DFT results

| Formula | Space group | Case | Method | Remark | Smallest-magnitude principal component of A(²⁷Al) [MHz] | Intermediate-magnitude principal value of the ²⁷Al hyperfine tensor [MHz] | Principal ²⁷Al hyperfine coupling of largest magnitude [MHz] |
|---|---|---|---|---|---|---|---|
| AlN | - | V_Al-S_N complex, charge +1, spin 3/2, about Cs symmetry, nucleus: Al with 4 N at 1.88 to 1.90 Å, 1.88 Å from the atom with the most spin | HSE06 | the ground state is unsure; the isotropic part lacks core polarization | -8.81 | -9.67 | -9.72 |
| α-Al2O3 | R-3c | Y on Al's site next to interstitial O, charge +2, spin 1, about C1 symmetry, nucleus: Al with 6 O at 1.80 to 2.04 Å, 3.19 Å from the atom with the most spin | HSE06 | the isotropic part lacks core polarization | 4.33 | 5.36 | 11.2 |